Relaxed structures from a DFT study of the reaction NiCl2* → NiCl* + Cl* on Al/Ni-terminated NiAl(110) precovered with 5.3 C2H5 per nm²

They can include metastable forms and reference structures, such as a clean host or a free molecule. Learned potentials proposed many of the starting structures, and made any amorphous part.

A slab (Al32C10H25Ni32), relaxed in rev-vdW-DF2 with the first 32 atoms held:
99
Lattice="9.9787 0 0 -3.3262 9.408 0 0 0 25" pbc="T T F"
Ni 0 0 6
Al 2.495 0 6
Ni 4.989 0 6
Al 7.484 0 6
Al -0.832 2.352 6
Ni 1.663 2.352 6
Al 4.158 2.352 6
Ni 6.652 2.352 6
Ni -1.663 4.704 6
Al 0.832 4.704 6
Ni 3.326 4.704 6
Al 5.821 4.704 6
Al -2.495 7.056 6
Ni 0 7.056 6
Al 2.495 7.056 6
Ni 4.989 7.056 6
Al 0.832 1.176 8.037
Ni 3.326 1.176 8.037
Al 5.821 1.176 8.037
Ni 8.316 1.176 8.037
Ni 0 3.528 8.037
Al 2.495 3.528 8.037
Ni 4.989 3.528 8.037
Al 7.484 3.528 8.037
Al -0.832 5.88 8.037
Ni 1.663 5.88 8.037
Al 4.158 5.88 8.037
Ni 6.653 5.88 8.037
Ni -1.663 8.232 8.037
Al 0.832 8.232 8.037
Ni 3.326 8.232 8.037
Al 5.821 8.232 8.037
Ni 0.011 0.001 9.991
Al -2.468 7.042 10.003
Al 2.525 7.034 10.014
Ni 4.986 7.006 10.021
Al -0.811 9.395 9.987
Ni 1.694 9.377 10
Al -0.796 2.34 10.074
Al 4.21 2.345 10.079
Ni 6.731 2.317 10.081
Ni 1.703 2.366 10.1
Ni -1.607 4.716 10.128
Al 0.878 4.691 10.095
Al 5.851 4.651 10.051
Ni 0.007 6.994 10.099
Al 4.193 9.388 10.07
Ni 3.373 4.649 10.181
Ni 3.315 1.108 11.919
Ni 6.697 5.91 11.894
Ni 1.706 5.973 11.945
Ni -1.649 8.234 11.888
Ni 0.008 3.524 12.003
Ni 3.347 8.216 11.992
Al 5.875 8.195 12.026
Al 0.804 8.276 12.043
Al 0.841 1.093 12.084
Al 5.831 1.117 12.06
Ni 8.392 1.133 12.101
Ni 5.093 3.487 12.115
Al 7.496 3.51 12.136
Al 4.235 5.858 12.151
Al 2.557 3.456 12.304
Al -0.836 5.905 12.502
C 3.151 6.712 13.77
H 2.079 6.434 13.901
H 3.116 7.832 13.877
C 9.185 1.075 14.023
C 6.029 3.304 13.998
H 0.434 3.495 14.002
C 1.55 3.606 14.113
H 0.285 1.288 14.184
H 7.103 3.561 14.186
H 8.709 1.983 14.429
H 5.535 4.185 14.425
H 6.325 1.186 14.522
H 1.637 4.638 14.475
C -0.733 6.322 14.522
H -1.047 7.382 14.568
H 6.102 8.38 14.609
H 2.217 1.62 14.844
H 4.688 1.785 14.83
H 0.324 6.311 14.838
C 5.748 2.067 14.859
H 4.484 9.039 14.937
C 5.554 9.287 14.926
C 3.91 6.175 15.005
H 4.988 6.39 14.955
H 3.793 5.085 15.094
C 2.043 2.646 15.209
H 7.336 5.552 15.251
H -1.284 4.43 15.486
C -1.571 5.496 15.496
H 3.008 3 15.605
H 6.036 2.241 15.912
H 3.519 6.626 15.934
H 9.19 0.084 15.968
H 1.34 2.591 16.058
H -1.455 5.847 16.536
